Formula & Symmetry & System & Functional & Remark & Result \\
\hline
orthorhombic Ba2PdAuP2 & Amm2, #38 & - & PET-OMat-S (machine-learned potential) & - & highest zone-centre vibration of the computed cell 302.4 cm⁻¹ \\
tetragonal TiTaCo2Ge2 & P4mm, #99 & in the TiTaV2Ge2 lattice & DFT-r2SCAN & - & net magnetic moment 0.59 μB/atom \\
orthorhombic Sc3VO4Br4 & Fmm2, #42 & at 6 gigapascals & rVV10 & - & largest spin moment on one atom 1.560 μB \\
rhombohedral Hf2RhAl3 & R-3m, #166 & - & LDA (VWN) & - & density of states within about 0.2 eV of the Fermi level 0.821 states/eV per atom \\
AlCl3 & R-3 & at 6 GPa & HSE06+D3 & - & theoretical band gap 6.69 eV \\
rhombohedral Mn5Si & R32, #155 & - & optB88-vdW & doubtful: the cell isn't fully relaxed & net magnetic moment 0.26 μB/atom \\
In2S & C2/m & - & PET-OMat-S (machine-learned potential) & - & volume 27.7 Å³/atom \\
zinc-blende GaN & - & applied [110]–[001] shear of +1.2% & GFN1-xTB (tight binding) & - & energy relative to the unstrained cell 0.409 meV/atom; shear stress 0.827 GPa \\
trigonal HfZr2S2Se4 & P3m1, #156 & ε_biax = +0.75% in the (0001) plane & PBE0 & - & theoretical smallest direct gap 2.368 eV \\
monoclinic ScInAl2N4 & P2/m, #10 & +2% biaxial (001) strain at constant perpendicular cell length & MS2 & - & theoretical band gap 2.17 eV \\
H2CdO2 & Cm & - & GLLB-SC & - & theoretical smallest direct gap 4.001 eV \\
tetragonal RhIr4Al5 & P4/mmm, #123 & - & DFT-PBEsol & - & elastic constant C33 362.5 GPa; elastic constant C44 134.8 GPa; Poisson's ratio (Hill average) 0.287; longitudinal speed of sound in a polycrystal 5.631 km/s; transverse speed of sound in a polycrystal 3.077 km/s; elastic Debye temperature 431.1 K \\
orthorhombic Ag4Al & Cmmm, #65 & - & GAM & - & formation energy 0.21 eV/atom \\
trigonal BaSr2Al2MoO9 & P-3m1, #164 & - & DFT-HSE06 & doubtful: it includes the strain energy of another functional's geometry & energy of mixing from Sr3Al2MoO9 and Ba3Al2MoO9 in the P-3m1 structure 9.424 meV/atom \\
La2O2Te & I4/mmm & +1.5% uniaxial strain along [110] & DD-RSH-CAM & - & theoretical smallest direct gap 3.209 eV \\
CdHg2In3Sb3S3 & Cm & - & DFT-HSE06 & doubtful: this method may have relaxed the cell to another structure than the given one & energy of mixing from CdInSbS and HgInSbS in the R3m structure -4.119 meV/atom \\